Relaxed structures from a DFT study of a Ga vacancy near the interface of Al2O3 on Ga-terminated GaAs(001)

They can include metastable forms and reference structures, such as a clean host or a free molecule. Learned potentials proposed many of the starting structures, and made any amorphous part.

A periodic cell (Al56As48Ga55H2O95, net moment 3 μB), relaxed in r2SCAN:
256
Lattice="11.3358 0 0 0 11.3358 0 -0.0466 0.1965 31.2178" pbc="T T T"
Ga 8.662 8.694 0.166
Ga 2.568 8.817 0.242
Ga 8.159 2.738 0.269
O 1.731 4.084 0.256
Ga 5.79 5.498 0.331
Ga 0.126 11.251 0.32
Ga 5.263 0.466 0.5
Ga 2.859 2.901 0.992
As 9.812 4.288 1.39
As 1.255 7.147 1.482
As 7.06 7.262 1.49
As 4.097 10.052 1.714
As 9.889 10.055 1.745
As 1.332 1.329 1.92
As 6.96 1.455 1.884
As 4.365 4.438 1.964
Ga 8.457 5.737 2.923
Ga 11.218 2.963 2.999
Ga 2.691 5.84 3.049
Ga 5.606 8.599 3.012
Ga 11.291 8.53 3.06
Ga 8.444 0.037 3.206
Ga 5.696 2.962 3.34
Ga 2.778 11.345 3.306
As 9.842 1.558 4.513
As 1.323 4.345 4.46
As 9.844 7.12 4.455
As 4.158 7.224 4.472
As 6.995 9.953 4.541
As 4.199 1.505 4.624
As 7.132 4.429 4.575
As 1.319 9.918 4.591
Ga 11.254 0.093 5.92
Ga 11.27 5.749 5.917
Ga 5.587 5.798 5.904
Ga 8.437 8.528 5.926
Ga 5.616 0.067 5.997
Ga 2.732 2.944 5.955
Ga 8.471 2.948 5.983
Ga 2.779 8.572 5.992
As 4.185 4.372 7.334
As 9.854 9.99 7.324
As 1.335 1.487 7.361
As 7.038 1.519 7.367
As 9.879 4.347 7.384
As 1.347 7.151 7.368
As 6.992 7.165 7.374
As 4.185 9.998 7.394
Ga 8.458 0.072 8.751
Ga 5.585 2.936 8.762
Ga 11.269 2.905 8.786
Ga 8.422 5.745 8.781
Ga 2.818 5.811 8.803
Ga 5.552 8.553 8.831
Ga 11.316 8.633 8.796
Ga 2.725 11.369 8.816
As 1.377 4.334 10.134
As 4.177 1.497 10.161
As 9.864 1.463 10.199
As 6.995 4.34 10.208
As 9.84 7.193 10.157
As 7.041 10.003 10.153
As 4.074 7.283 10.299
As 1.435 9.911 10.296
Ga 5.639 0.091 11.542
Ga 11.285 5.756 11.505
Ga 2.748 2.912 11.561
Ga 8.4 2.859 11.62
Ga 5.558 5.833 11.596
Ga 8.433 8.601 11.6
Ga -0.009 11.385 11.631
As 4.153 4.339 12.936
As 9.892 4.31 12.91
As 1.371 1.53 13.037
As 6.982 7.246 13.03
As 9.873 9.979 13.037
As 6.985 1.447 13.096
As 1.272 7.06 13.079
As 4.321 10.094 13.081
Ga 8.486 5.759 14.228
Ga 2.88 0.175 14.427
Ga 5.489 2.945 14.39
Ga 11.275 2.979 14.426
Ga 2.792 5.686 14.436
Ga 11.308 8.606 14.484
Ga 8.433 11.309 14.49
Ga 5.552 8.587 14.594
As 6.995 4.437 15.564
As 9.87 1.489 15.791
As 9.835 7.041 15.809
As 1.588 9.971 15.768
As 1.354 4.31 15.948
As 4.001 7.179 15.891
As 4.121 1.654 15.988
As 7.087 9.953 16.086
Ga 8.223 2.892 16.883
Ga 0.224 0.189 16.966
Ga 5.622 5.808 17.037
Ga 5.811 0.398 17.221
Ga 0.162 5.978 17.313
Ga 8.209 8.014 17.341
Ga 2.376 2.721 17.604
Ga 2.647 8.579 17.676
O 6.992 1.781 17.88
O 6.667 7.147 17.946
O 0.903 7.68 17.896
H 5.041 4.736 18.032
O 1.285 1.237 18.184
O 8.703 3.699 18.447
O 11.164 10.407 18.421
O 4.316 8.396 18.637
O 4.784 11.232 18.688
Al 11.105 8.701 18.807
O 11.252 5.087 18.918
O 9.43 7.998 18.857
O 2.822 3.889 18.997
O 2.315 9.981 19.214
Al 7.541 2.434 19.495
Al 5.818 7.618 19.533
Al 1.115 11.291 19.552
Al 10.027 3.877 19.671
Al 4.019 9.751 19.783
Al 5.206 0.79 20.107
O 6.387 3.779 20.078
Al 4.385 4.048 20.078
Al 1.383 4.754 20.119
O 4.917 6.059 20.212
O 6.919 0.757 20.313
O 9.13 2.31 20.305
O 0.339 3.17 20.342
O 1.882 6.602 20.277
O 7.34 6.911 20.399
O 6.073 9.308 20.43
Al 8.881 7.686 20.579
O -0.018 8.599 20.586
O 4.35 2.233 20.691
Al 7.233 5.199 20.805
O 10.896 11.283 20.768
O 9.047 4.915 20.856
O 1.856 0.885 20.999
Al 3.466 6.697 21.036
O 8.737 9.367 21.109
O 3.832 8.447 21.159
Al 7.332 10.501 21.198
O 4.28 11.016 21.184
O 3.081 4.656 21.27
Al 9.738 1.129 21.351
Al 0.577 7.076 21.408
Al 10.404 9.803 21.588
Al 0.899 2.211 21.664
O 0.312 5.293 21.651
Al 3.386 1.187 21.825
O 9.888 7.136 22.049
O 8.567 0.244 22.224
Al 5.018 9.279 22.245
Al 9.994 5.261 22.391
O 6.758 5.208 22.523
O 10.77 1.847 22.618
O 2.168 2.739 22.814
O 6.469 10.331 22.838
O 3.544 6.553 22.91
Al 2.978 4.483 23.029
O 1.052 7.683 23.018
O 6.036 7.873 23.03
O 6.674 2.11 23.259
O 9.022 3.853 23.311
Al 5.389 6.187 23.323
O 10.752 9.691 23.322
O 3.986 0.849 23.463
Al 7.231 3.795 23.506
O 4.628 4.37 23.616
O 3.723 9.405 23.605
Al 7.657 0.345 23.753
Al 10.649 7.619 23.827
Al 2.648 7.917 23.796
Al 9.842 2.455 24.002
O 10.636 5.822 24.026
Al 7.137 8.857 24.086
O 1.489 0.689 24.281
Al 5.337 1.619 24.276
Al 0.377 10.669 24.474
Al 3.078 10.893 24.463
Al 1.539 2.571 24.613
O 2.027 4.441 24.558
O 8.244 10.188 24.566
O 8.768 7.806 24.682
O 8.761 1.392 24.839
O 11.158 3.083 24.961
O 1.758 9.688 25.02
O 5.295 6.284 25.077
O 6.419 0.495 25.211
O 6.815 4.211 25.155
Al 5.004 4.452 25.406
Al 10.867 4.802 25.401
O 4.68 2.645 25.521
O 2.323 7.181 25.472
Al 9.476 9.382 25.508
O 11.014 8.169 25.572
O 6.109 8.955 25.621
O 10.604 10.777 25.827
O 3.982 11.391 25.945
Al 2.242 5.458 26.019
Al 1.33 8.46 26.235
O 9.387 5.127 26.331
Al 5.849 7.333 26.342
Al 7.791 1.148 26.419
O 2.028 2.304 26.377
Al 5.645 10.521 26.377
Al 8.957 7.093 26.503
Al 3.703 1.728 26.609
O 3.753 4.861 26.647
Al 7.601 4.566 26.714
O 0.623 5.231 26.74
O 7.334 6.501 26.819
O 7.921 2.778 27.041
O 8.867 8.907 27.099
O 4.609 7.229 27.587
Al 10.539 11.087 27.556
O 6.682 11.488 27.614
O 9.076 0.685 27.804
Al 0.862 2.298 27.776
O 6.047 4.522 27.799
O 2.084 9.011 27.759
O 4.826 9.833 27.854
O 0.702 0.552 28.022
O 10.673 3.159 27.992
O 9.944 6.913 27.996
Al 10.4 5.171 28.101
O 4.348 1.674 28.225
Al 4.505 5.533 28.263
Al 9.012 2.648 28.431
Al 3.742 8.531 28.396
O 11.005 9.695 28.51
O 8.625 4.511 28.748
Al 9.652 8.544 28.767
Al 4.824 11.308 28.781
Al 1.42 10.348 28.922
O 1.859 2.836 29.124
O 3.029 5.382 29.118
Al 7.688 11.451 29.222
Al 6.948 4.854 29.292
O 3.018 11.288 29.299
Al 3.133 1.716 29.542
O 0.097 5.342 29.586
O 5.681 6.03 29.735
O 8.421 9.837 29.714
Al 1.711 4.574 29.798
O 8.281 1.844 29.881
O 3.511 8.478 30.076
O 6.006 11.445 30.09
H 10.772 0.953 30.399
O 9.781 7.721 30.472
O 1.167 10.136 30.708
O 6.899 4.218 30.927
O 3.939 1.969 31.064
Ga 10.855 6.256 31.143

A periodic cell (Al56As48Ga55H2O95, charge -4, net moment 1 μB), relaxed in r2SCAN:
256
Lattice="11.3358 0 0 0 11.3358 0 -0.0466 0.1965 31.2178" pbc="T T T"
Ga 8.621 8.74 0.14
O 1.742 4.071 0.236
Ga 8.18 2.755 0.299
Ga 2.54 8.81 0.276
Ga 5.811 5.488 0.368
Ga 0.118 11.252 0.358
Ga 5.245 0.48 0.534
Ga 2.847 2.912 1.035
As 9.851 4.27 1.397
As 1.258 7.119 1.5
As 7.071 7.265 1.502
As 4.092 10.045 1.723
As 9.877 10.044 1.758
As 6.965 1.448 1.889
As 1.345 1.311 1.952
As 4.374 4.433 1.996
Ga 8.479 5.709 2.933
Ga 11.192 2.91 3.047
Ga 5.59 8.575 3.039
Ga 2.718 5.864 3.101
Ga 11.311 8.52 3.077
Ga 8.444 0.029 3.242
Ga 2.787 11.323 3.34
Ga 5.702 2.943 3.374
As 1.33 4.331 4.464
As 9.86 7.106 4.462
As 4.182 7.212 4.542
As 9.841 1.518 4.577
As 7.145 4.412 4.598
As 1.323 9.903 4.628
As 6.986 9.935 4.553
As 4.202 1.484 4.65
Ga 11.296 5.745 5.95
Ga 8.444 8.511 5.943
Ga 11.252 0.063 5.989
Ga 2.728 2.936 5.978
Ga 8.47 2.927 6.031
Ga 5.615 5.773 5.967
Ga 5.603 11.368 6.045
Ga 2.78 8.554 6.054
As 1.344 1.483 7.388
As 7.029 1.491 7.401
As 4.188 4.337 7.358
As 9.892 4.34 7.404
As 1.353 7.135 7.425
As 7.026 7.155 7.403
As 9.844 9.953 7.361
As 4.181 9.975 7.454
Ga 5.572 2.896 8.808
Ga 11.28 2.907 8.823
Ga 8.454 5.74 8.825
Ga 8.443 11.377 8.795
Ga 2.875 5.796 8.855
Ga 5.555 8.486 8.885
Ga -0.005 8.658 8.862
Ga 2.676 11.342 8.876
As 4.18 1.445 10.207
As 9.846 1.467 10.215
As 1.376 4.34 10.178
As 7.012 4.31 10.221
As 9.877 7.168 10.208
As 7.017 9.99 10.204
As 4.046 7.299 10.358
As 1.475 9.859 10.374
Ga 5.548 5.819 11.525
Ga 8.399 2.848 11.634
Ga 2.74 2.876 11.571
Ga 0.024 5.806 11.635
Ga 8.446 8.582 11.61
Ga -0.007 11.363 11.564
Ga 5.568 11.337 11.679
As 4.146 4.324 12.927
As 9.897 4.302 12.915
As 1.488 7.257 12.904
As 4.101 9.88 12.921
As 6.978 7.22 13.02
As 9.891 9.97 13.043
As 6.975 1.442 13.096
As 1.363 1.485 13.054
Ga 8.472 5.739 14.225
Ga 2.67 5.689 14.31
Ga 2.95 0.094 14.36
Ga 5.465 2.936 14.389
Ga 11.269 2.955 14.415
Ga 0.044 8.517 14.385
Ga 5.554 8.701 14.467
Ga 8.431 11.306 14.466
As 6.986 4.41 15.592
As 4.117 7.067 15.713
As 9.866 1.467 15.8
As 9.823 7.069 15.769
As 1.605 9.94 15.758
As 1.345 4.308 15.946
As 4.078 1.636 15.987
As 7.084 9.96 16.078
Ga 0.226 0.151 16.943
Ga 8.173 2.821 16.887
Ga 5.662 5.823 17.058
Ga 5.735 0.351 17.196
Ga 0.104 5.981 17.239
Ga 8.268 8.069 17.319
Ga 2.786 8.293 17.329
Ga 2.333 2.705 17.569
O 6.907 1.752 17.918
O 6.671 7.24 17.919
O 1.002 7.609 17.877
H 4.986 4.869 18.139
O 1.23 1.256 18.191
O 11.087 10.441 18.417
O 8.592 3.676 18.461
O 4.206 8.366 18.646
O 4.686 11.11 18.659
O 9.561 8.03 18.804
Al 11.282 8.736 18.773
O 11.15 5.098 18.875
O 2.73 3.813 19.092
O 2.075 10.008 19.43
Al 7.457 2.445 19.509
Al 5.903 7.74 19.515
Al 1.011 11.379 19.568
Al 9.895 3.912 19.676
Al 3.732 9.66 19.778
Al 1.241 4.746 19.994
Al 5.192 0.595 20.069
Al 4.35 3.794 20.073
O 6.277 3.779 20.104
O 6.887 0.706 20.325
O 9.037 2.336 20.35
O 0.236 3.179 20.328
O 5.183 6.254 20.323
O 1.958 6.475 20.303
O 7.464 7.018 20.329
Al 9.01 7.73 20.508
O 6.099 9.319 20.49
O 4.341 2.064 20.63
O 0 8.555 20.582
O 8.946 4.956 20.85
Al 7.013 5.361 20.756
O 10.864 11.325 20.772
O 1.803 0.962 21.031
Al 3.586 6.61 21.02
O 8.792 9.404 21.079
O 3.763 8.408 21.187
Al 7.366 10.495 21.218
O 4.213 10.914 21.198
O 3.433 4.669 21.324
Al 9.708 1.165 21.362
Al 0.651 7.059 21.396
O 0.267 5.301 21.599
Al 10.454 9.809 21.554
Al 0.873 2.301 21.676
Al 3.37 1.096 21.787
O 9.89 7.173 22.061
O 8.549 0.274 22.239
Al 5.001 9.297 22.188
Al 9.931 5.309 22.348
O 6.731 5.279 22.529
O 10.747 1.889 22.623
O 2.128 2.862 22.809
O 6.461 10.353 22.847
O 3.562 6.534 22.946
O 1.077 7.691 23.007
Al 3.065 4.519 23.051
O 6.005 7.912 23.058
O 6.661 2.17 23.258
O 9.001 3.905 23.308
O 10.78 9.73 23.293
O 3.977 0.905 23.446
Al 5.399 6.222 23.371
Al 7.208 3.863 23.495
O 3.712 9.441 23.599
O 4.677 4.368 23.722
Al 7.635 0.391 23.751
Al 10.651 7.644 23.788
Al 2.677 7.929 23.763
Al 9.823 2.514 23.996
O 10.639 5.851 23.991
Al 7.103 8.919 24.083
O 1.491 0.751 24.249
Al 5.321 1.695 24.274
Al 0.377 10.731 24.447
Al 3.075 10.932 24.458
Al 1.539 2.644 24.594
O 2.054 4.502 24.562
O 8.234 10.234 24.564
O 8.764 7.849 24.668
O 8.75 1.438 24.827
O 11.155 3.134 24.944
O 1.748 9.767 25.033
O 5.306 6.329 25.125
O 6.401 0.543 25.191
O 6.856 4.276 25.166
Al 10.877 4.855 25.373
Al 5.054 4.489 25.501
O 2.336 7.241 25.462
O 11.018 8.21 25.535
Al 9.478 9.422 25.477
O 4.717 2.673 25.587
O 6.102 9.011 25.642
O 10.599 10.824 25.794
O 3.971 11.434 25.937
Al 2.253 5.517 26.016
Al 1.326 8.514 26.214
O 9.401 5.18 26.303
Al 7.793 1.189 26.406
O 2.025 2.348 26.356
Al 5.866 7.389 26.372
Al 5.641 10.586 26.39
Al 8.97 7.144 26.477
Al 3.69 1.758 26.623
Al 7.636 4.618 26.734
O 3.742 4.911 26.675
O 0.627 5.285 26.711
O 7.353 6.561 26.837
O 7.903 2.819 27.026
O 8.866 8.957 27.067
Al 10.539 11.143 27.525
O 6.706 0.193 27.587
O 4.619 7.285 27.61
O 9.097 0.76 27.758
Al 0.853 2.344 27.756
O 6.025 4.577 27.761
O 2.068 9.047 27.75
O 9.973 6.972 27.95
O 4.799 9.892 27.857
O 0.7 0.599 27.999
O 10.661 3.203 27.955
Al 10.412 5.225 28.068
O 4.313 1.687 28.245
Al 4.483 5.59 28.289
Al 9.008 2.674 28.407
Al 3.72 8.575 28.397
O 10.992 9.747 28.473
O 8.59 4.561 28.678
Al 9.628 8.605 28.738
Al 4.744 11.325 28.837
Al 1.385 10.371 28.939
O 1.853 2.89 29.092
O 2.983 5.468 29.107
Al 7.649 11.511 29.223
Al 6.922 4.862 29.284
O 2.96 11.33 29.322
O 0.082 5.356 29.548
Al 3.095 1.761 29.568
O 5.645 6.012 29.75
O 8.398 9.924 29.676
Al 1.692 4.621 29.799
O 8.263 1.88 29.85
O 3.494 8.553 30.07
O 5.973 11.481 30.084
H 10.795 0.958 30.414
O 9.71 7.798 30.391
O 1.134 10.123 30.709
O 6.908 4.215 30.907
O 3.929 1.993 31.069
Ga 10.78 6.313 31.111

A periodic cell (Al56As48Ga55H2O95, charge -3), relaxed in r2SCAN:
256
Lattice="11.3358 0 0 0 11.3358 0 -0.0466 0.1965 31.2178" pbc="T T T"
O 1.732 4.071 0.245
Ga 8.666 8.699 0.174
Ga 2.569 8.825 0.25
Ga 8.169 2.747 0.28
Ga 5.803 5.493 0.343
Ga 0.131 11.261 0.332
Ga 5.268 0.47 0.513
Ga 2.86 2.905 1.011
As 9.82 4.292 1.388
As 1.266 7.151 1.479
As 7.068 7.26 1.491
As 4.102 10.051 1.713
As 9.895 10.059 1.746
As 1.338 1.329 1.932
As 6.969 1.456 1.883
As 4.373 4.439 1.971
Ga 8.468 5.735 2.948
Ga 11.221 2.962 3.026
Ga 5.607 8.596 3.031
Ga 2.702 5.846 3.074
Ga 11.302 8.533 3.077
Ga 8.446 0.035 3.227
Ga 2.784 11.336 3.326
Ga 5.7 2.953 3.361
As 9.844 1.556 4.521
As 1.331 4.35 4.463
As 9.862 7.118 4.457
As 4.168 7.223 4.489
As 6.994 9.947 4.544
As 4.204 1.491 4.63
As 7.14 4.423 4.581
As 1.325 9.913 4.608
Ga 5.602 5.788 5.941
Ga 8.446 8.526 5.939
Ga 5.604 0.045 6.034
Ga 11.256 0.094 5.955
Ga 2.739 2.938 5.97
Ga 8.476 2.942 6.013
Ga 11.294 5.762 5.954
Ga 2.785 8.566 6.035
As 4.189 4.351 7.337
As 9.848 9.982 7.329
As 1.345 1.494 7.367
As 7.036 1.504 7.377
As 9.893 4.348 7.39
As 1.363 7.149 7.408
As 7.018 7.166 7.377
As 4.186 9.983 7.434
Ga 8.447 0.055 8.785
Ga 5.581 2.91 8.793
Ga 11.282 2.914 8.816
Ga 8.446 5.747 8.808
Ga 2.878 5.805 8.849
Ga 0.001 8.68 8.84
Ga 5.557 8.495 8.877
Ga 2.679 11.349 8.861
As 4.187 1.454 10.182
As 9.852 1.472 10.204
As 1.38 4.346 10.162
As 7.015 4.319 10.208
As 9.881 7.18 10.174
As 7.022 9.998 10.185
As 4.05 7.308 10.347
As 1.48 9.867 10.355
Ga 5.551 5.826 11.522
Ga 2.748 2.881 11.56
Ga 8.404 2.855 11.627
Ga 0.026 5.817 11.62
Ga 8.454 8.588 11.596
Ga -0.001 11.367 11.56
Ga 5.573 11.345 11.667
As 4.152 4.326 12.917
As 9.904 4.308 12.9
As 1.494 7.26 12.891
As 4.106 9.882 12.903
As 1.372 1.488 13.041
As 6.988 7.223 13.006
As 9.898 9.97 13.031
As 6.981 1.447 13.083
Ga 8.48 5.74 14.22
Ga 2.674 5.691 14.303
Ga 2.956 0.09 14.352
Ga 5.472 2.938 14.384
Ga 11.276 2.959 14.407
Ga 0.05 8.514 14.381
Ga 5.562 8.707 14.455
Ga 8.437 11.307 14.457
As 6.996 4.408 15.586
As 4.128 7.07 15.697
As 9.875 1.466 15.789
As 9.834 7.064 15.765
As 1.611 9.936 15.751
As 1.355 4.305 15.939
As 4.087 1.629 15.976
As 7.094 9.956 16.065
Ga 0.231 0.145 16.939
Ga 8.18 2.815 16.884
Ga 5.672 5.828 17.049
Ga 5.742 0.341 17.19
Ga 0.113 5.973 17.242
Ga 8.281 8.066 17.317
Ga 2.795 8.282 17.324
Ga 2.342 2.694 17.56
O 6.915 1.74 17.913
O 6.681 7.243 17.914
O 1.011 7.602 17.872
H 4.995 4.883 18.13
O 1.241 1.246 18.186
O 11.091 10.436 18.414
O 8.601 3.661 18.462
O 4.206 8.346 18.647
O 4.694 11.094 18.65
O 9.573 8.025 18.801
Al 11.297 8.731 18.777
O 11.162 5.082 18.875
O 2.745 3.794 19.083
O 2.071 9.988 19.43
Al 7.467 2.427 19.506
Al 5.918 7.723 19.517
Al 1.015 11.368 19.566
Al 9.906 3.894 19.676
Al 3.727 9.637 19.78
Al 1.254 4.728 19.995
Al 5.203 0.571 20.064
Al 4.356 3.768 20.075
O 6.283 3.761 20.101
O 6.898 0.684 20.324
O 9.046 2.316 20.349
O 0.247 3.162 20.328
O 5.196 6.242 20.333
O 1.962 6.461 20.301
O 7.482 6.995 20.321
Al 9.026 7.713 20.507
O 6.109 9.298 20.496
O 4.353 2.039 20.631
O 0.001 8.535 20.587
Al 7.027 5.341 20.753
O 10.873 11.306 20.779
O 8.958 4.932 20.855
O 1.811 0.946 21.031
Al 3.591 6.592 21.014
O 8.8 9.382 21.09
O 3.763 8.39 21.191
Al 7.376 10.476 21.221
O 4.221 10.89 21.193
O 3.428 4.648 21.316
Al 9.717 1.148 21.364
Al 0.657 7.04 21.399
O 0.28 5.281 21.608
Al 10.461 9.792 21.563
Al 0.881 2.285 21.678
Al 3.38 1.069 21.781
O 9.898 7.151 22.07
O 8.562 0.254 22.246
Al 5.011 9.276 22.184
Al 9.942 5.287 22.353
O 6.744 5.255 22.528
O 10.756 1.871 22.629
O 2.131 2.846 22.816
O 3.569 6.51 22.943
O 6.472 10.334 22.854
Al 3.064 4.5 23.045
O 1.084 7.67 23.012
O 6.016 7.891 23.055
O 6.676 2.141 23.259
O 9.012 3.883 23.318
O 10.784 9.708 23.307
O 3.983 0.879 23.443
Al 5.408 6.201 23.357
Al 7.219 3.837 23.489
O 3.722 9.418 23.603
O 4.681 4.343 23.707
Al 7.648 0.369 23.756
Al 10.661 7.619 23.795
Al 2.688 7.906 23.756
Al 9.833 2.492 24.005
O 10.647 5.828 24.005
Al 7.115 8.898 24.078
O 1.498 0.733 24.259
Al 5.329 1.67 24.265
Al 0.383 10.714 24.455
Al 3.081 10.909 24.456
Al 1.546 2.624 24.598
O 2.061 4.481 24.57
O 8.241 10.213 24.577
O 8.772 7.827 24.684
O 8.761 1.416 24.843
O 11.162 3.111 24.963
O 1.753 9.748 25.034
O 5.321 6.299 25.115
O 6.41 0.524 25.202
O 6.861 4.239 25.165
Al 10.89 4.834 25.387
Al 5.054 4.464 25.477
O 2.35 7.218 25.463
Al 9.486 9.397 25.486
O 4.72 2.651 25.573
O 11.027 8.178 25.552
O 6.114 8.982 25.637
O 10.608 10.798 25.809
O 3.979 11.409 25.939
Al 2.265 5.496 26.018
Al 1.341 8.491 26.209
O 9.415 5.155 26.328
Al 7.794 1.168 26.412
O 2.035 2.326 26.366
Al 5.876 7.361 26.361
Al 5.647 10.554 26.374
Al 8.982 7.125 26.493
Al 3.702 1.737 26.615
Al 7.641 4.591 26.722
O 3.758 4.888 26.674
O 0.641 5.263 26.734
O 7.363 6.534 26.841
O 7.927 2.795 27.044
O 8.893 8.937 27.091
Al 10.543 11.1 27.54
O 4.626 7.259 27.6
O 6.697 11.505 27.604
O 2.084 9.029 27.748
O 9.089 0.705 27.793
Al 0.867 2.315 27.761
O 6.049 4.55 27.773
O 4.823 9.863 27.85
O 0.705 0.57 28.005
O 10.68 3.179 27.985
O 9.965 6.941 27.988
Al 10.418 5.198 28.09
O 4.345 1.684 28.234
Al 4.505 5.565 28.278
Al 9.023 2.658 28.428
Al 3.738 8.558 28.388
O 11.01 9.717 28.506
O 8.622 4.534 28.721
Al 9.659 8.566 28.77
Al 4.811 11.322 28.797
Al 1.416 10.36 28.925
O 1.866 2.857 29.106
O 3.026 5.416 29.13
Al 7.692 11.465 29.22
Al 6.946 4.859 29.281
O 3.007 11.306 29.297
Al 3.127 1.733 29.551
O 0.1 5.355 29.58
O 5.679 6.027 29.735
O 8.425 9.851 29.705
Al 1.713 4.589 29.799
O 8.288 1.854 29.871
O 3.507 8.51 30.063
O 6.01 11.456 30.085
H 10.793 0.959 30.394
O 9.784 7.734 30.462
O 1.167 10.143 30.703
O 6.903 4.211 30.906
O 3.943 1.976 31.062
Ga 10.859 6.267 31.155
